Computed values

Formula  Symmetry  Case  Functional  Remark  Result
Be$_{2}$SeS  #160  (01$\bar{1}$8)-oriented surface  r2SCAN  -  surface energy γ 0.60 J/m^2
K2BH4  P21/m  -  r2SCAN  -  mass per unit volume 1.04 g/cm3; energy relative to competing phases 31 meV atom⁻¹; cohesive energy (E$_{coh}$) 2.82 eV/atom; DOS at the Fermi level 0.12 per eV per atom
MnSnF4  P-1  double counting: following, bands: pbesol, kelvin: 600  PBEsol+DMFT at 600 K with no U on the anions, paramagnetic  -  calculated paramagnetic-phase band gap from dynamical mean-field theory 3.06 eV; largest dynamically screened local magnetic moment along a single axis in the paramagnetic phase (DMFT) 4.85 Bohr magnetons; largest instantaneous local magnetic moment along one axis from DMFT 4.87 Bohr magnetons
TlSe-type GaInTe$_{2}$  -  -  r²SCAN+rVV10  -  rigidity modulus 17 GPa; tensile modulus 41 GPa
chalcopyrite ZnGeP$_{2}$  -  species: H2O, start: crystal  r2SCAN  -  energy release (−ΔE) on reactive uptake of H$_{2}$O 0.69 eV per molecule; first-step gravimetric H$_{2}$O capacity 90.1 %
Ti$_{2}$Zr$_{3}$Si$_{3}$  #193  -  the RPA on formation and cohesion (on r²SCAN's orbitals)  from hcp Zr and hcp Ti  ACFDT-RPA formation energy -0.85 eV/atom
In$_{3}$Mn  #136  -  r2SCAN  -  ΔE$_{f}$ -0.02 eV/atom
SrInF5  C2/c  -  HSE06  -  calculated minimum direct energy gap 6.85 eV
SnTi$_{2}$O$_{6}$  #162  non-spin-polarized  r2SCAN  -  calculated minimum direct energy gap 2.87 eV
Ti4Co4Ge7  I4/mmm  (301) surface, no spin  r2SCAN  -  work function φ 4.65 eV
Rh$_{5}$La$_{2}$B$_{4}$  #69  -  r2SCAN  -  total magnetic moment per atom 0.00 μB per atom
FeCaLiN$_{2}$  #14  (102)-oriented surface  r2SCAN  -  surface energy γ 0.97 J/m^2
Y5Ge6  Cmmm  -  r2SCAN  -  ΔE$_{f}$ -0.86 eV/atom
MnRu2Al3  P4/mmm  (103) surface  r2SCAN  -  work function φ 4.68 eV
AgSb2Te4  R-3m  -  r²SCAN+rVV10  -  B$_{0}$ 38 GPa
Ga$_{2}$ZnSiAs$_{4}$  #121  -  AFQMC on cohesion (against r²SCAN)  -  AFQMC correction to the cohesive energy 0.05 eV/atom
Cr$_{6}$O$_{11}$  #2  -  HSE06  -  calculated band-gap energy 1.25 eV
Rh$_{4}$SiAs$_{3}$  #6  -  r2SCAN  -  ΔE$_{f}$ -0.62 eV/atom
Be$_{2}$CaAs$_{2}$  #164  -  HSE06  -  calculated minimum direct energy gap 2.10 eV
SnAl$_{2}$GeS$_{6}$  #43  (110)-oriented surface  r²SCAN+rVV10  -  surface energy γ 0.57 J/m^2
AlIn$_{4}$Ti$_{5}$  #123  -  r2SCAN  the magnetic order is undecided  largest atomic magnetic moment 0.90 Bohr magnetons; saturation magnetic polarisation J$_{s}$ 0.00 T; absolute spin polarisation at the Fermi level 0.00 %; E(lowest non-FM order) − E(FM) -4 meV per magnetic atom
Ga$_{6}$Co$_{3}$Fe$_{3}$Zr  #2  -  r2SCAN  the magnetic order is undecided  total magnetic moment per atom 0.00 μB per atom
Rb2KAsBr6  Fm-3m  -  HSE06  -  calculated minimum direct energy gap 3.68 eV
ZnFe$_{6}$  #166  -  r2SCAN  -  total magnetic moment per atom 2.20 μB per atom